DFT results

Ag1 La4 Li1 O8 (space group Cmmm) | vdW-DF-cx | direction-averaged hole mass m$_{h}$ (harmonic mean) 1.475 m_e
Bi3 Sb1 Se6, two-dimensional structure, uniaxially strained in-plane by -1%, normal to a shortest lattice vector | DFT (PBE) | ionization potential (IP) 5.54 eV
Zn2AsI (space group P3m1) | DFT (PBEsol) | formation energy per atom -0.21 eV/atom
Al2 Bi1 Se4 (space group P4/nnc) | MS2 | CBM effective mass 0.63 m_e
ordered Si$_{0.5}$Ge$_{0.5}$ (space group P$\bar{3}$m1), +1.6% equibiaxial strain in (11$\bar{2}$0) | GFN1-xTB (tight binding) | volume 23.6 A^3/atom
Sc2GaIn3N6 (space group Cm) | PET-OMat-S+D3(BJ) (machine-learned potential) | volume 11.8 A^3/atom
Al3 N2 P1 (space group P3m1) | DFT (PBE) (remark: doubtful: it includes the strain energy of another functional's geometry) | formation energy per atom -0.82 eV/atom
CdCu3O4 (space group P3m1) | r2SCAN+D3(BJ)-ATM | density of electronic states g(E) within roughly 0.2 eV on either side of the Fermi level 0.646 states/eV per atom | spin polarization near the Fermi level -78.55 % | largest atomic spin magnetic moment 0.631 μ_B
ordered Mg$_{0.1}$Cd$_{0.1}$Zn$_{0.8}$O (space group P3m1) | DFT (PBEsol) | computed E$_{g}$^dir 0.249 eV
S4 Se2 Zr3 (space group P$\bar{1}$), ε$_{biax}$ = +1% in the (001) plane, all other strains zero | DFT (PBEsol) (remark: doubtful) | CBM effective mass 0.61 m_e
Fe1 H2 O2, two-dimensional structure, in-plane strain: -1%, biaxial | HSE06 hybrid DFT | largest atomic spin magnetic moment 3.501 μ_B
ordered Pd$_{2}$Ge$_{0.75}$Si$_{0.25}$ (space group Pmm2), under an applied pressure of 4 GPa | r2SCAN meta-GGA | a-axis length 4.332 Å | lattice parameter b 5.583 Å | cell parameter along the c axis 7.173 Å | density 10.51 g/cm³ | average nearest-neighbor distance 2.501 Å | shortest Pd–neighbor distance in the first coordination shell 2.388 Å
ordered Ta$_{0.5}$Nb$_{0.5}$N (space group P$\bar{6}$), -0.5% equibiaxial strain in (0001) | DFT (PBE) | strain energy 1.160 meV/atom | mean in-plane stress (negative in compression) -3.227 GPa
HgZnSe2 (space group P2) | DFT (PBEsol) | mean first-shell distance ⟨R⟩ for the Se site 2.565 Å
Ge1 Si3 Sn2 (space group Imm2) | PET-OMat-S (machine-learned potential) | volume 25.7 A^3/atom
CrMoN2 (space group P-3m1), P-3m1 order with 62% unlike pairs | DFT-LDA (remark: doubtful: the cells may differ in a second way, such as a distortion that only some of them made, so their differences needn't come from the stated change) | volume 8.8 A^3/atom
F9 Fe1 Ni2 Rb3 (space group P6$_{3}$/mmc) | PBE+U | volume 15.1 A^3/atom
cryolite-type Na3LuF6 (space group P21/c) | DFT (PBEsol) | CBM effective mass 0.55 m_e
Ga1 S1 Se1 Tl1 (space group P3m1), +2.25% equibiaxial strain in (0001) | PET-OMAD-S+D3(BJ) (machine-learned potential) | strain energy 6.534 meV/atom | mean in-plane stress (negative in compression) 1.880 GPa
Hf1 N2 V1 (space group P$\bar{6}$m2), +2.4% equibiaxial strain in (0001) | PET-OMat-S (machine-learned potential) | lowest Γ-point phonon frequency excluding acoustic modes (imaginary reported as negative) 147.5 cm-1
Ag3Zn3CdSn (space group Pmm2), +1.6% biaxial strain in the (100) plane | DFT (PBE) (remark: doubtful: the k-mesh, or the interpolation on it, may be too coarse) | density of electronic states g(E) within roughly 0.2 eV on either side of the Fermi level 0.299 states/eV per atom
hexagonal sodium antimonide | rSCAN | computed bandgap energy 0.88 eV [expt.: band gap 1.1 eV (hexagonal, Na3As type, n-type)]
Ga2 In1 N3 (space group P6$_{3}$mc), uniaxial strain ε = +3% along [11$\bar{2}$0] | DFT (PBEsol) | volume 12.8 A^3/atom
tin(II) fluoride (space group P4$_{1}$2$_{1}$2), uniaxial strain ε = -1.6% along [100] | WC (remark: doubtful: it includes the strain energy of another functional's geometry) | strain energy -0.754 meV/atom